Computed values

[ωB97X-D3(BJ)] gaseous Co(CO)2(NO)(SMe2), name: dicarbonyl(dimethyl sulfide)(nitrosyl)cobalt: net Hirshfeld charge on the Co atom = -0.03 e, Hirshfeld charge on each CO ligand = -0.01 e, Hirshfeld partial charge on the nitrosyl group = -0.20 e, Hirshfeld charge on the dimethyl sulfide ligand = 0.25 e
[transition-state theory with Eckart tunneling on PBE0-D3(BJ)//ωB97X-D3(BJ)] silyl-transfer reaction MoO2I2 + Si2Cl6 → MoO2(SiCl3)I + SiCl3I in the gas phase (remark: not checked against measurements; a lower saddle may exist): log10 of the bimolecular rate constant in cm³/(molecule·s) at 100 °C (high-pressure limit) = -47.5, log10 of the bimolecular rate constant in cm³/(molecule·s) at 200 °C (high-pressure limit) = -40.9, log10 of the bimolecular rate constant in cm³/(molecule·s) at 300 °C (high-pressure limit) = -36.6, log10 of the bimolecular rate constant in cm³/(molecule·s) at 400 °C (high-pressure limit) = -33.5
[CCSD(T)//ωB97X-D3(BJ)] the gas-phase dissociative ionization e⁻ + Co(CO)(NO)(CNMe) → Co(CO)(NO) + CNMe⁺ + 2 e⁻, CNMe: methyl isocyanide (remark: not checked against measurements; some of this molecule's thresholds have a large triples correction): 0 K thermochemical limit for the reaction = 13.12 eV
[HSE06] GaN (gallium nitride), In(Ga)–Mn(Ga), charge 0, spin 2, about Cs symmetry, nucleus: Ga with 4 N at 1.93 to 1.96 Å, 3.23 Å from the atom with the most spin, mean of 2 alike (remark: the isotropic part lacks core polarization): Fermi contact term for ⁶⁹Ga = 17.8 MHz, ⁶⁹Ga anisotropic hyperfine parameter b (A∥ = a + 2b) = 1.34 MHz